Calculated properties

compound  space group  theory  remark  highest Γ-point phonon frequency [cm⁻¹]
Ca4Po3S  Pm-3m  r2SCAN  without LO-TO splitting  189